Calculated properties

1. Hf2AuC in R3m: PET-OMAD-S (machine-learned potential) elastic modulus C44 53.34 GPa, ν (Hill average) 0.326, longitudinal sound velocity v_l (polycrystalline) 4.004 km s⁻¹, S-wave velocity of the polycrystalline material 2.035 km s⁻¹, elastic Debye temperature θ_D 269.5 K
2. C1 Sn13 in I4̄m2, No. 119: PET-OMat-S (machine-learned potential) elastic modulus C44 27.35 GPa, ν (Hill average) 0.288, theoretical Vickers hardness (H_v, empirical model) 2.936 GPa, longitudinal sound velocity v_l (polycrystalline) 3.434 km s⁻¹, S-wave velocity of the polycrystalline material 1.873 km s⁻¹, elastic Debye temperature θ_D 193.3 K
3. HfNiSi in I4/mmm: MACE-MPA-0 (machine-learned potential) elastic modulus C44 93.67 GPa, ν (Hill average) 0.270, longitudinal sound velocity v_l (polycrystalline) 5.251 km s⁻¹, S-wave velocity of the polycrystalline material 2.949 km s⁻¹, elastic Debye temperature θ_D 396.5 K
4. Al2 Na5 in R3̄m, No. 166: SevenNet-0 (machine-learned potential) elastic modulus C44 3.79 GPa, ν (Hill average) 0.328, longitudinal sound velocity v_l (polycrystalline) 3.946 km s⁻¹, S-wave velocity of the polycrystalline material 1.998 km s⁻¹, elastic Debye temperature θ_D 219.8 K
5. Al2 Co1 Rh1 in Fm3̄m, No. 225: GGA-PBEsol elastic modulus C44 128.3 GPa, ν (Hill average) 0.286, longitudinal sound velocity v_l (polycrystalline) 6.793 km s⁻¹, S-wave velocity of the polycrystalline material 3.719 km s⁻¹, elastic Debye temperature θ_D 535.4 K
6. Ge1 Pd5 Sb1 in P4/mmm, No. 123: MACE-MPA-0 (machine-learned potential) elastic modulus C44 51.20 GPa, ν (Hill average) 0.355, longitudinal sound velocity v_l (polycrystalline) 4.319 km s⁻¹, S-wave velocity of the polycrystalline material 2.046 km s⁻¹, elastic Debye temperature θ_D 268.3 K
7. K1 La1 S1 Se1 in R3m, No. 160: PET-OMat-S (machine-learned potential) elastic modulus C44 17.96 GPa, ν (Hill average) 0.252, longitudinal sound velocity v_l (polycrystalline) 3.964 km s⁻¹, S-wave velocity of the polycrystalline material 2.284 km s⁻¹, elastic Debye temperature θ_D 240.0 K
8. Pb3 S2 Se1 in P3̄m1, No. 164: DFT-LDA elastic modulus C44 54.88 GPa, ν (Hill average) 0.268, longitudinal sound velocity v_l (polycrystalline) 3.625 km s⁻¹, S-wave velocity of the polycrystalline material 2.040 km s⁻¹, elastic Debye temperature θ_D 228.9 K